Simulation summary

layered hexagonal (held flat) GaN with Sr on 8.33% of the cation sites and Ti on 8.33% of the cation sites, stress-free, one quasi-random Ga40Sr4Ti4N48 cell
functional: r²SCAN
remark: not checked against measurements
a-axis lattice parameter: 3.401 angstrom
unit-cell edge c: 4.722 angstrom

reaction Ir(EtCp)(chd)(g) → Ir(s) + 35/4 C(s) + 17/4 CH4(g), chd: 1,3-cyclohexadiene
functional: r2SCAN+rVV10//rev-vdW-DF2
remark: this method missed its lab check, putting depositions too far uphill
ΔE_elec of reaction: -5.75 eV
free energy change of the reaction at 200 °C, 1 bar of each gas: -7.93 eV
free energy change of the reaction at 300 °C, 1 bar of each gas: -8.33 eV
free energy change of the reaction at 400 °C, 1 bar of each gas: -8.71 eV

acetic acid adsorbed on bare hexagonal La2O3(0001), intact molecule, surface coverage 0.83 nm^-2
functional: rev-vdW-DF2//r2SCAN+rVV10
remark: at best metastable, as a reacted form is lower in r2SCAN+rVV10
adsorption energy, defined as E(adsorbate/surface) − E(surface) − E(free adsorbate): -0.79 eV

the aqueous reaction Si(CH3)3(OCH2CH3) + H2O → CH3CH2OH + Si(OH)(CH3)3, undissociated molecules at 1 mol/L in pure water, no explicit solvent
functional: LC-ωPBE-D3(BJ)/SMD//B3LYP-D4
remark: checked against only a few measurements
Gibbs free energy change for the reaction at 25 °C: -8.6 kJ mol⁻¹

gaseous BH2Et, name: ethylborane
functional: r2SCAN-D4//ωB97X-D3(BJ)
remark: this method's mean absolute error is over its lab check's limit
vertical ionization energy: 10.92 eV

amorphous InGaZnO4 of low density (5.53 g/cm³), O atom (neighbours Ga at 1.83 Å (which has 4 O), Zn at 2.05 Å (5 O), Zn at 2.20 Å (5 O), In at 2.27 Å (6 O); 3.55 Å from the defect) at an O vacancy (charge +2; the missing O was bonded to 1 In, 2 Ga and 1 Zn; nearest metals In at 2.4 Å, Ga at 2.5 Å, Zn at 2.5 Å, Ga at 2.7 Å and Ga at 3.3 Å), 1 eV broadening, energy scale calibrated to ZnO's measured peak
functional: LAK with a full core hole on r2SCAN geometries
remark: such values missed their lab check; a learned potential made the glass
X-ray absorption onset E_onset at the O K edge (0.25 Mb criterion): 531.49 eV
O K-edge XAS centroid (528–548 eV): 538.62 eV
O K-edge XAS peak position (1st of 5 peaks): 533.6 eV
O K-edge XAS peak position (peak 2 of 5): 536.5 eV
E_peak (O K-edge absorption, peak 3 of 5): 538.7 eV
X-ray absorption peak energy Ep (O K edge, 4th of 5 peaks): 541.1 eV

a-HfO₂ slab with 6.7 surface OH per nm², reaction triazole → C2H2N3* + H* (by N-H scission; triazole = 1,2,4-triazole), surface cell area 1.19 nm²
functional: r2SCAN+rVV10
remark: not checked against measurements; one patch of a glass that a learned potential made
final-state energy with products adsorbed, relative to reactants at infinite separation: -1.15 eV

ring-opening step cyclo[C(CH)CCHCHCH]* -> CHCCHCHCHC* on the Pt(111) surface
functional: rev-vdW-DF2
transition-state C–C bond length for the bond being broken: 2.02 angstrom
magnitude of the imaginary vibrational wavenumber at the saddle point, slab kept rigid: 486 cm⁻¹
net QTAIM charge on the adsorbate in the transition state: -0.19 e
ZPE correction to Ea,fwd: -0.08 eV